Computed values

| Formula | Space group | Case | Method | Remark | Result | experiment |
|---|---|---|---|---|---|---|
| Ba3Zr2O7 | I4/mmm, #139 | - | G₀W₀@r2SCAN | - | quasi-particle gap from single-shot GW 5.22 eV | - |
| Hf2Fe3Si | P63/mmc, #194 | - | r2SCAN meta-GGA | - | volume per atom 14.2 Å^3/atom | - |
| Hf3Ir5B2 | P4/mbm, #127 | - | r2SCAN+rVV10 | - | bulk modulus B0 278 GPa | - |
| Mg2CoV2O8 | Cmce, #64 | - | r2SCAN+U | - | bulk modulus B0 124 GPa | - |
| CuAu-ordered InGaP2 | P-4m2, #115 | (112) face | r2SCAN meta-GGA | - | surface energy 0.77 J m-2 | - |
| LaCoGe2 | Cmcm, #63 | (131) face | r2SCAN meta-GGA | - | adsorption energy of the undissociated NH3 molecule with the r²SCAN meta-GGA -0.84 eV | - |
| La2FeGaO6 | P21/c | ion: H, by: interstitial, directions: 3 | r2SCAN+U (on a learned potential's structures, which DFT didn't relax again where its forces were small, with any size correction from that potential's own relaxations) | here with no correction for the supercell's size | migration energy Em for 3D diffusion of H_i 0.465 eV | - |
| CdZn3Se4 | P-43m, #215 | - | r2SCAN meta-GGA | - | electron DOS mass 0.12 mₑ; density of states effective mass of holes mdh 2.21 mₑ; minimum energy separation to the next conduction band for states near the CBM 1.76 eV; electron effective mass in the lightest direction 0.13 mₑ; largest principal value of the conduction-band effective mass tensor 0.13 mₑ; splitting between the spin-up and spin-down conduction band minima 0.00 eV | - |
| CrB-type PrNi | - | - | r2SCAN meta-GGA | - | bulk modulus B0 62 GPa | - |
| scheelite SrWO4 | - | (112) face | r2SCAN+rVV10 | - | surface energy 0.79 J m-2 | - |
| ZrPd3In2 | P-3m1, #164 | - | r2SCAN+rVV10 | - | volume per atom 17.5 Å^3/atom | - |
| CdS | P63mc, #186 | - | r2SCAN+rVV10 | - | formation energy from the elements -0.78 eV per atom | CdS (hexagonal, P63mc): formation enthalpy -149.4 kJ/mol (298 K) |
| Li4HfTe4 | I-42m, #121 | - | r2SCAN+rVV10 | - | net spin moment 0.00 μ_B/atom | - |
| Ca3NiZr4(AsO4)8 | Fmm2, #42 | - | B3LYP | - | volume per atom 12.4 Å^3/atom | - |
| YNi9Zn2 | P4/mbm, #127 | - | r2SCAN meta-GGA | - | bulk modulus B0 164 GPa | - |
| Cu11Al9 | P2/m | - | RPBE | - | DFT (RPBE) adsorption energy for N* -0.62 eV | - |
| Nb2P4O15 | P21, #4 | - | an optimally tuned hybrid with spin-orbit coupling | - | calculated bandgap energy 6.75 eV | - |
| Bi2SnS4 | R-3m | - | r2SCAN+rVV10 | - | formation energy from the elements -0.42 eV per atom | - |
| CoSc16Ge15O56 | R-3m, #166 | - | HSE06 hybrid DFT | - | calculated bandgap energy 3.12 eV | - |
| WC-type ZrS | P-6m2 | (10-11) surface | r2SCAN+rVV10 | - | surface energy 1.88 J m-2 | - |
| SrCa3Mg4Si8O24 | P2, #3 | - | r2SCAN meta-GGA | - | formation energy from the elements -3.19 eV per atom | - |
| In2GeTe | I-42d, #122 | - | a search for surface states (r2SCAN) | may differ on a face or cut of like energy; a narrow gap among heavy atoms, without spin-orbit coupling | calculated extent of unoccupied surface states into the band gap 0.00 eV; calculated extension of filled surface states into the gap from the valence band edge 0.00 eV; calculated portion of the bandgap spanned by surface states 0.00 eV | - |
| 1T-ZrS2 | P-3m1, #164 | - | rev-vdW-DF2 | - | crystal density 3.83 g/cm^3; E_compound − E_competing phases -40 meV per atom | density 3.82 g/cm³ (pycnometry) |
| wurtzite-derived Zn2PN3 | - | - | r2SCAN (on a learned potential's structures, which DFT didn't relax again where its forces were small, with any size correction from that potential's own relaxations) | - | interstitial Cu migration barrier along the lowest-energy path 0.353 eV | - |
| La5C2Br9 | P-1, #2 | - | r2SCAN meta-GGA | - | formation energy from the elements -1.93 eV per atom | - |
| alpha-Zr(SO4)2 | - | - | r2SCAN+rVV10 | - | bulk modulus B0 90 GPa | - |
| AgAlSnS4 | P4322 | (211) surface | r2SCAN meta-GGA | perhaps lowered by a distortion | surface energy 0.49 J m-2 | - |
| HT-TiPtGe | Pnma | (112) surface | r2SCAN meta-GGA | - | surface energy 1.63 J m-2 | - |
| InGa3N4 | Cm, #8 | - | HSE06 hybrid DFT | - | net spin moment 0.00 μ_B/atom | - |
| L12 Pt3In | Pm-3m, #221 | (111) face | r2SCAN meta-GGA | - | adsorption energy of the undissociated H2S molecule with the r²SCAN meta-GGA -0.67 eV | - |
| Al2Te4O11 | P21/c | (10-2) surface | HSE06, as a correction to r2SCAN | - | EA (HSE06) 2.09 eV; ionisation energy calculated with HSE06 6.16 eV | - |
| double perovskite Ca2NiWO6 | - | - | r2SCAN+U | - | crystal density 6.05 g/cm^3; E_compound − E_competing phases -3 meV per atom | - |